Computed values

| formula | space group | case | theory | calculated minimum direct energy gap [eV] | observed |
|---|---|---|---|---|---|
| B6NP5 | #25 | -3% biaxial strain parallel to (001) | LDA | 0.940 | - |
| SiCl2F3I | Cmce | - | N12 | 2.454 | - |
| MoSe2 | #187 | - | r2SCAN+D3(BJ) | 1.514 | MoSe2 (P63/mmc): smallest direct gap = 1.55 eV (single crystal, 300 K, A exciton transition energy, exciton binding not added, piezoreflectance) |
| layered perovskite Nb2Sr2O7 | #36 | - | DD-RSH-CAM | 5.696 | band gap = 3.9 eV (layered perovskite) |